First-principles data

dissociation of gaseous TeH(SH) into TeH and SH by B2GP-PLYP-D3(BJ)//ωB97X-D3(BJ) (remark: not checked against measurements) → BDE at 0 K 2.06 eV
the gas-phase dissociation BH2(SMe) → BH2 + SMe by B2GP-PLYP-D3(BJ)//ωB97X-D3(BJ) (remark: not checked against measurements) → BDE at 0 K 4.67 eV
the gas-phase dissociation GeH3(NCO) → GeH3 + NCO by B2GP-PLYP-D3(BJ)//ωB97X-D3(BJ) (remark: not checked against measurements) → BDE at 0 K 4.31 eV
unimolecular decomposition of MoClBr3(g) to MoClBr2(g) and Br(g) by CCSD(T)//ωB97X-D3(BJ) (remark: not checked against measurements; some of this molecule's thresholds have a large triples correction) → BDE at 0 K 2.79 eV
unimolecular decomposition of BHFCl(g) to BHF(g) and Cl(g) by CCSD(T)//ωB97X-D3(BJ) (remark: not checked against measurements) → BDE at 0 K 5.28 eV
gas-phase dissociation AcOMe → CH3C(O)OCH2 + H, parent molecule: methyl acetate by ωB97M-V//ωB97X-D3(BJ) (remark: not checked against measurements; a structure keeps a stray imaginary mode) → BDE at 0 K 4.17 eV
dissociation of gaseous Mo(PF3)2 into Mo(PF3) and PF3 by PBE0-D3(BJ)//ωB97X-D3(BJ) (remark: not checked against measurements; a ground state's spin is unsure) → BDE at 0 K 1.57 eV
gas-phase dissociation AcOMe → OAc + CH3, parent molecule: methyl acetate by B2GP-PLYP-D3(BJ)//ωB97X-D3(BJ) (remark: not checked against measurements) → BDE at 0 K 3.61 eV
gas-phase dissociation InMe(dmp) → InMe + dmp, dmp: 3-dimethylaminopropyl by PBE0-D3(BJ)//ωB97X-D3(BJ) (remark: not checked against measurements) → BDE at 0 K 1.49 eV
unimolecular decomposition of SnF3(NH2)(g) to SnF2(NH2)(g) and F(g) by CCSD(T)//ωB97X-D3(BJ) (remark: not checked against measurements) → BDE at 0 K 4.78 eV
gas-phase dissociation CaMe2 → CaMe + CH3 by PBE0-D3(BJ)//ωB97X-D3(BJ) (remark: not checked against measurements) → BDE at 0 K 2.00 eV
gas-phase dissociation MoCp2(NH2) → MoCp(NH2) + Cp by r²SCAN-D4//ωB97X-D3(BJ) (remark: not checked against measurements) → BDE at 0 K 3.35 eV
the gas-phase dissociation SeMe(CF3) → Se(CF3) + CH3 by ωB97M-V//ωB97X-D3(BJ) (remark: not checked against measurements) → BDE at 0 K 2.80 eV
dissociation of gaseous BH2(AsH3) into BH2 and AsH3 by r²SCAN-D4//ωB97X-D3(BJ) (remark: not checked against measurements; the neutral has a lower form) → BDE at 0 K 1.22 eV
gas-phase dissociation SiH2(NEt2) → SiH2 + NEt2 by r²SCAN-D4//ωB97X-D3(BJ) (remark: not checked against measurements) → BDE at 0 K 3.04 eV
gas-phase dissociation SiMe(OH) → SiMe + OH by CCSD(T)//ωB97X-D3(BJ) (remark: not checked against measurements) → BDE at 0 K 5.25 eV